{"formula": "Si", "case": "nearest-neighbor Cl_i–Ge_Si pair, charge +1, C1 symmetry", "xc": "RPBE at r²SCAN's lattice", "remark": "may depend on the cell's size and k-points", "interatomic distance d_Cl–Si from the defect Cl, averaged over 2 adjacent Si atoms [angstrom]": 2.168}